DFT results

## amorphous SiO2 with a free OH density of 1.4 nm⁻², etch step (*O)3Si(OH) + HF(g) → (*O)2SiF(OH) + *OH (HF breaking the Si-O back bond), at the silicon atom originally bound to oxygen at 1.62, 1.64, 1.64 and 1.66 Å, with the 1.64 Å bond being cleaved, 1.45 nm² slab model
r²SCAN+rVV10 results
remark: one patch of a glass that a learned potential made; one site of one small amorphous model; the surface is metastable, as it has a lower form
product Si-F bond length (new bond): 1.61 Å
product O-H bond length (new bond): 0.97 Å

## Si(111) covered by 1 ML H (one per top Si atom), etch step (*Si)3SiF + F2(g) → (*Si)2SiF2 + *SiF (F2 breaking the Si-Si back bond), periodic surface cell, 1.15 nm² in area
r²SCAN+rVV10 results
length of the new Si-F bond in the product (shorter of two): 1.61 Å
length of the new Si-F bond in the product (longer of two): 1.66 Å

## NH2/NH-terminated β-Si3N4(0001) (6.0 NH2/nm², 6.0 NH/nm²), etch step (*N)2(*NH)SiH + HF(g) + H2O(g) → (*N)2(*NH)SiF + H2(g) + H2O(g) (HF replacing H, with H2O as the proton's relay), simulation box with 1.50 nm² in-plane area
r²SCAN+rVV10 results
product Si-F bond length (new bond): 1.61 Å